First-principles data

## Pca2₁ HfO2 with 3.12% Sr on cation sites, compensated by vacancies on 1.56% of O sites, ε_xx = ε_yy = -2% referred to the polar phase's (111) plane, this phase's own lowest-energy orientation, one SQS realization, Hf31SrO63
LDA results
remark: not checked against measurements
energy relative to the polar orthorhombic Pca2_1 film: 0.0 meV per formula unit

## polar orthorhombic (Pca21) ZrO2 with Sc on 6.25% of the cation sites and compensating vacancies on 1.56% of the O sites, clamped to the polar phase's (111) plane at -3% biaxial strain, in its own lowest orientation, one quasi-random Zr30Sc2O63 cell
PBEsol results
remark: not checked against measurements
energy relative to the polar orthorhombic Pca2_1 film: -1.4 meV per formula unit

## P21/c monoclinic phase of ZrO2 with Ti dopants occupying 6.25% of cation sites, ε_xx = ε_yy = -2% referred to the polar phase's (001) plane, this phase's own lowest-energy orientation, one SQS realization, Zr30Ti2O64
HSE06 on r2SCAN+rVV10 geometries results
remark: not checked against measurements
energy relative to the polar orthorhombic Pca2_1 film: -54.4 meV per formula unit

## orthorhombic antipolar Hf0.5Zr0.5O2 (space group No. 61, Pbca) containing titanium on 6.25% of its cation sites, ε_xx = ε_yy = -2% referred to the polar phase's (111) plane, this phase's own lowest-energy orientation, one SQS realization, Hf15Zr15Ti2O64
HSE06 on r2SCAN+rVV10 geometries results
remark: not checked against measurements
energy relative to the polar orthorhombic Pca2_1 film: -17.9 meV per formula unit

## P21/c monoclinic phase of Hf0.5Zr0.5O2 with Sc dopants at 6.25% of cation sites and charge-neutralizing O vacancies at 1.56% of sites, ε_xx = ε_yy = +2% referred to the polar phase's (001) plane, this phase's own lowest-energy orientation, one SQS realization, Hf15Zr15Sc2O63
r2SCAN results
remark: not checked against measurements
energy relative to the polar orthorhombic Pca2_1 film: -87.2 meV per formula unit

## antipolar Pbca phase of Hf0.5Zr0.5O2 with Gd substituted on 6.25% of the cation sites and 1.56% of the O sites vacant for charge compensation, ε_xx = ε_yy = -3% referred to the polar phase's (001) plane, this phase's own lowest-energy orientation, one SQS realization, Hf15Zr15Gd2O63
LDA results
remark: not checked against measurements
energy relative to the polar orthorhombic Pca2_1 film: -84.3 meV per formula unit

## P42/nmc tetragonal Hf0.5Zr0.5O2 containing 6.25% silicon on the metal sites, ε_xx = ε_yy = -3% referred to the polar phase's (001) plane, this phase's own lowest-energy orientation, one SQS realization, Hf15Zr15Si2O64
LDA results
remark: the same calculation in r2SCAN+rVV10 missed its lab check; the tetragonal cell is distorted, and is tetragonal only on average
energy relative to the polar orthorhombic Pca2_1 film: -55.3 meV per formula unit

## Pca2₁ HfO2 with 3.12% Ca on cation sites, compensated by vacancies on 1.56% of O sites, ε_xx = ε_yy = -2% referred to the polar phase's (001) plane, this phase's own lowest-energy orientation, one SQS realization, Hf31CaO63
PBEsol results
remark: not checked against measurements
energy relative to the polar orthorhombic Pca2_1 film: -24.1 meV per formula unit

## antipolar Pbca phase of ZrO2 with Sr substituted on 3.12% of the cation sites and 1.56% of the O sites vacant for charge compensation, ε_xx = ε_yy = +3% referred to the polar phase's (001) plane, this phase's own lowest-energy orientation, one SQS realization, Zr31SrO63
PBEsol results
remark: not checked against measurements
energy relative to the polar orthorhombic Pca2_1 film: -28.2 meV per formula unit

## P21/c monoclinic phase of ZrO2 with Mg dopants at 3.12% of cation sites and charge-neutralizing O vacancies at 1.56% of sites, ε_xx = ε_yy = -3% referred to the polar phase's (001) plane, this phase's own lowest-energy orientation, one SQS realization, Zr31MgO63
r2SCAN results
remark: not checked against measurements
energy relative to the polar orthorhombic Pca2_1 film: -38.2 meV per formula unit

## P21/c monoclinic phase of ZrO2 with Ca dopants at 3.12% of cation sites and charge-neutralizing O vacancies at 1.56% of sites, ε_xx = ε_yy = -2% referred to the polar phase's (001) plane, this phase's own lowest-energy orientation, one SQS realization, Zr31CaO63
HSE06 on r2SCAN+rVV10 geometries results
remark: not checked against measurements
energy relative to the polar orthorhombic Pca2_1 film: -40.8 meV per formula unit

## HfO2 with the tetragonal P42/nmc structure, epitaxial constraint: polar phase (011), biaxial strain -1%, orientation chosen by lowest energy for this phase
HSE06 on r2SCAN+rVV10 geometries results
remark: the same calculation in r2SCAN+rVV10 missed its lab check; the tetragonal cell is distorted, and is tetragonal only on average
energy relative to the polar orthorhombic Pca2_1 film: 51.0 meV per formula unit

## ZrO2:Ge (Pca2₁, Ge on 6.25% of cation sites), ε_xx = ε_yy = -1% referred to the polar phase's (111) plane, this phase's own lowest-energy orientation, one SQS realization, Zr30Ge2O64
HSE06 on r2SCAN+rVV10 geometries results
remark: not checked against measurements
energy relative to the polar orthorhombic Pca2_1 film: -0.1 meV per formula unit

## tetragonal (P42/nmc) Hf0.5Zr0.5O2 with Ca on 3.12% of the cation sites and compensating vacancies on 1.56% of the O sites, clamped to the polar phase's (111) plane at -2% biaxial strain, in its own lowest orientation, one quasi-random Zr16Hf15CaO63 cell
HSE06 on r2SCAN+rVV10 geometries results
remark: the same calculation in r2SCAN+rVV10 missed its lab check; the tetragonal cell is distorted, and is tetragonal only on average
energy relative to the polar orthorhombic Pca2_1 film: 11.0 meV per formula unit

## antipolar Pbca phase of ZrO2 with Ba substituted on 3.12% of the cation sites and 1.56% of the O sites vacant for charge compensation, ε_xx = ε_yy = -2% referred to the polar phase's (001) plane, this phase's own lowest-energy orientation, one SQS realization, Zr31BaO63
PBEsol results
remark: not checked against measurements
energy relative to the polar orthorhombic Pca2_1 film: -39.3 meV per formula unit

## antipolar orthorhombic (Pbca) Hf0.5Zr0.5O2 with Y on 6.25% of the cation sites and compensating vacancies on 1.56% of the O sites, clamped to the polar phase's (111) plane at 0% biaxial strain, in its own lowest orientation, one quasi-random Hf15Zr15Y2O63 cell
r2SCAN results
remark: not checked against measurements
energy relative to the polar orthorhombic Pca2_1 film: -9.2 meV per formula unit

## antipolar Pbca phase of ZrO2 with Y substituted on 6.25% of the cation sites and 1.56% of the O sites vacant for charge compensation, ε_xx = ε_yy = 0% referred to the polar phase's (001) plane, this phase's own lowest-energy orientation, one SQS realization, Zr30Y2O63
r2SCAN+rVV10 results
remark: not checked against measurements
energy relative to the polar orthorhombic Pca2_1 film: -7.2 meV per formula unit

## orthorhombic antipolar HfO2 (space group No. 61, Pbca) containing silicon on 6.25% of its cation sites, ε_xx = ε_yy = -2% referred to the polar phase's (001) plane, this phase's own lowest-energy orientation, one SQS realization, Hf30Si2O64
r2SCAN+rVV10 results
remark: not checked against measurements
energy relative to the polar orthorhombic Pca2_1 film: -7.5 meV per formula unit

## polar orthorhombic (Pca21) ZrO2 with Gd on 6.25% of the cation sites and compensating vacancies on 1.56% of the O sites, clamped to the polar phase's (111) plane at -1% biaxial strain, in its own lowest orientation, one quasi-random Zr30Gd2O63 cell
r2SCAN results
remark: not checked against measurements
energy relative to the polar orthorhombic Pca2_1 film: -0.8 meV per formula unit

## antipolar orthorhombic (Pbca) HfO2 with Al on 6.25% of the cation sites and compensating vacancies on 1.56% of the O sites, clamped to the polar phase's (001) plane at -3% biaxial strain, in its own lowest orientation, one quasi-random Hf30Al2O63 cell
r2SCAN results
remark: not checked against measurements
energy relative to the polar orthorhombic Pca2_1 film: -59.9 meV per formula unit

## antipolar orthorhombic Pbca HfO2 with 1.56% uncompensated O vacancies on the O sites, lattice-matched to the (001) plane of the polar phase at -2% biaxial strain, in its own lowest-energy orientation, Hf32O63 supercell
HSE06 on r2SCAN+rVV10 geometries results
remark: not checked against measurements
energy relative to the polar orthorhombic Pca2_1 film: -54.7 meV per formula unit

## P42/nmc tetragonal ZrO2 containing 6.25% silicon on the metal sites, ε_xx = ε_yy = -1% referred to the polar phase's (001) plane, this phase's own lowest-energy orientation, one SQS realization, Zr30Si2O64
r2SCAN+rVV10 results
remark: this method missed its lab check; the tetragonal cell is distorted, and is tetragonal only on average
energy relative to the polar orthorhombic Pca2_1 film: -44.0 meV per formula unit

## P21/c monoclinic phase of HfO2 with Ba dopants at 3.12% of cation sites and charge-neutralizing O vacancies at 1.56% of sites, ε_xx = ε_yy = +1% referred to the polar phase's (001) plane, this phase's own lowest-energy orientation, one SQS realization, Hf31BaO63
HSE06 on r2SCAN+rVV10 geometries results
remark: not checked against measurements
energy relative to the polar orthorhombic Pca2_1 film: -45.0 meV per formula unit

## P21/c monoclinic phase of Hf0.5Zr0.5O2 with Ce dopants occupying 6.25% of cation sites, ε_xx = ε_yy = +1% referred to the polar phase's (001) plane, this phase's own lowest-energy orientation, one SQS realization, Hf15Zr15Ce2O64
HSE06 on r2SCAN+rVV10 geometries results
remark: not checked against measurements
energy relative to the polar orthorhombic Pca2_1 film: -45.7 meV per formula unit

## monoclinic Hf0.5Zr0.5O2 (P21/c), ε_xx = ε_yy = +3% referred to the polar phase's (111) plane, this phase's own lowest-energy orientation, one SQS realization, Hf16Zr16O64
HSE06 on r2SCAN+rVV10 geometries results
remark: not checked against measurements
energy relative to the polar orthorhombic Pca2_1 film: -48.8 meV per formula unit

## P42/nmc tetragonal Hf0.5Zr0.5O2 containing 6.25% germanium on the metal sites, ε_xx = ε_yy = -3% referred to the polar phase's (001) plane, this phase's own lowest-energy orientation, one SQS realization, Hf15Zr15Ge2O64
r2SCAN results
remark: the same calculation in r2SCAN+rVV10 missed its lab check; the tetragonal cell is distorted, and is tetragonal only on average
energy relative to the polar orthorhombic Pca2_1 film: -31.8 meV per formula unit

## Pca2₁ Hf0.5Zr0.5O2 with 6.25% La on cation sites, compensated by vacancies on 1.56% of O sites, ε_xx = ε_yy = 0% referred to the polar phase's (001) plane, this phase's own lowest-energy orientation, one SQS realization, Hf15Zr15La2O63
PBEsol results
remark: not checked against measurements
energy relative to the polar orthorhombic Pca2_1 film: 0.0 meV per formula unit

## Pca2₁ HfO2 with 3.12% Mg on cation sites, compensated by vacancies on 1.56% of O sites, ε_xx = ε_yy = -2% referred to the polar phase's (001) plane, this phase's own lowest-energy orientation, one SQS realization, Hf31MgO63
LDA results
remark: not checked against measurements
energy relative to the polar orthorhombic Pca2_1 film: -25.7 meV per formula unit

## tetragonal (P42/nmc) Hf0.5Zr0.5O2 with Ga on 6.25% of the cation sites and compensating vacancies on 1.56% of the O sites, clamped to the polar phase's (111) plane at 0% biaxial strain, in its own lowest orientation, one quasi-random Hf15Zr15Ga2O63 cell
PBEsol results
remark: the same calculation in r2SCAN+rVV10 missed its lab check; the tetragonal cell is distorted, and is tetragonal only on average
energy relative to the polar orthorhombic Pca2_1 film: 13.7 meV per formula unit